CdPbPSb [R3m] was studied in RPBE, where its D(E) averaged from about 0.2 eV below to about 0.2 eV above E_F equals 0.462 states/eV per atom and its mean Fermi velocity ⟨v_F⟩ equals 3.973 10⁵ m/s.